| compound | space group | functional | result |
|---|---|---|---|
| HfTiIn2 | #123 | r2SCAN meta-GGA | Ti-projected spin moment magnitude from a calculation with spin-orbit coupling 0.97 μB |
| CsPdPaSe3 | #11 | r2SCAN+rVV10 | Pa-projected spin moment magnitude from a calculation with spin-orbit coupling 0.11 μB; net spin moment with SOC 0.10 μB per formula unit |
| RaYbAgS3 | #12 | r2SCAN meta-GGA | Yb-projected spin moment magnitude from a calculation with spin-orbit coupling 0.55 μB; net spin moment with SOC 0.86 μB per formula unit |
| CdNpMoO6 | P42nm | r2SCAN+U | Np-projected spin moment magnitude from a calculation with spin-orbit coupling 1.25 μB; Mo-projected spin moment magnitude from a calculation with spin-orbit coupling 1.01 μB; net spin moment with SOC 2.93 μB per formula unit |
| NiMnSbO6 | #163 | r2SCAN+U | Ni-projected spin moment magnitude from a calculation with spin-orbit coupling 1.79 μB; Mn-projected spin moment magnitude from a calculation with spin-orbit coupling 2.55 μB; O-projected spin moment magnitude from a calculation with spin-orbit coupling 0.18 μB |
| HfNiRh4Zn2 | #123 | r2SCAN meta-GGA | Ni-projected spin moment magnitude from a calculation with spin-orbit coupling 1.17 μB; Rh-projected spin moment magnitude from a calculation with spin-orbit coupling 0.35 μB; net spin moment with SOC 2.21 μB per formula unit |
| CdPuCl6 | C2/m | r2SCAN+rVV10 | Pu-projected spin moment magnitude from a calculation with spin-orbit coupling 3.67 μB; net spin moment with SOC 3.85 μB per formula unit |
| Na2HgMnI6 | #146 | r2SCAN+U+rVV10 | Mn-projected spin moment magnitude from a calculation with spin-orbit coupling 4.64 μB |